According to r²SCAN, wurtzite-derived Mg2SbN3 (Cmc21) has a D_calc of 4.35 g/cm³, an energy relative to competing phases of -14 meV/atom and a cohesive energy per atom of 3.92 eV/atom.
According to r²SCAN+U, VSO4 (Cmcm, no. 63) has a total magnetic moment per atom of 0.00 μ_B/atom.
According to r²SCAN's bands fitted to HSE06's (with spin-orbit coupling), AgScSe2 (P212121, no. 19) has a SOC-included HSE06 gap of the input bands of 1.72 eV.
At the r²SCAN, for the best-conducting or the mean polarisation level, YMgNi4 (F-43m) (remark: above a zero of ε1 at 0.42 eV that is too damped to count) shows an Epl of the lowest plasmon mode (best-conducting or average polarization) of 8.68 eV.